Simulation summary

Compound; Space group; System; Functional; Result
Hf5Al; P-62m; -; r²SCAN; heat of formation -0.12 eV/atom
YSc4In2N7; C2/m; Lu_Sc (site 1 of 2), 8.33% Lu; HSE; "a 10.69 Å; b-axis length 3.266 Å; length of lattice vector c 9.847 Å; average distance from the impurity site to the 6 nearest atoms 2.322 Å; volume change per atom 0.864 %"